At the r2SCAN level, Sc₄C₃ (I4̄3d) (temperature: 900, carriers: holes, doping: 19) shows a p-type power factor anisotropy at 900 K (AMSET, best-axis peak over worst-axis value at the same doping) of 1.0, a figure of merit zT at 900 K and optimal hole doping, using an assumed value of κl of 1.25, a deformation potential E_def of the valence band of 0.4 eV and an ε∞ (AMSET input) of 16.5.